Task: estimate the r2SCAN result for Ca6PdZn2 [Immm].
Answer: net magnetization 0.004 T and spin polarization P at the Fermi energy -8 %

Q: What does r2SCAN give for AuAm2P2O [#12]?
A: The net magnetization is 1.20 T and the spin polarization P at the Fermi energy is 83 %.

Q: What does r2SCAN give for Pd3Gd7 [#186]?
A: The net magnetization is 2.32 T and the spin polarization P at the Fermi energy is 20 %.

Q: What does r2SCAN+rVV10 give for Sr2Ca3As3 [P63/mcm]?
A: The net magnetization is 0.047 T and the spin polarization P at the Fermi energy is -4 %.

Task: estimate the r2SCAN result for Fe4ZrB [#191].
Answer: net magnetization 1.26 T and spin polarization P at the Fermi energy -14 %

Q: What does r2SCAN give for AlPt3Ni [#63]?
A: The net magnetization is 0.20 T and the spin polarization P at the Fermi energy is -36 %.

Task: estimate the r2SCAN+rVV10 result for PaLa2Na2Se6 [#12].
Answer: net magnetization 0.036 T

Task: estimate the r2SCAN+U result for RbKNp2Cl8 [P-1].
Answer: net magnetization 0.22 T